DFT results

compound; system; method; remark; +2/+1 CTL referenced to the VBM of amorphous Y₂O₃ [eV]; E_c − E(+2/+1), amorphous Y₂O₃ [eV]; +2/+1 CTL referenced to the VBM of amorphous SiO₂ [eV]; E_c − E(+2/+1), amorphous SiO₂ [eV]
missing O atom near the interface of amorphous Y₂O₃ with amorphous SiO₂; z = 1.7 Å into a-Y₂O₃ (z = 0 at interface 1), bonding neighbors: 4 Y; HSE06 hybrid DFT; "one site in one model; a metastable level; the glass itself may hold the carrier; not converged with the cell's size; a lower structure may be missing; this method missed its lab check"; 4.49; 0.67; 5.97; 1.50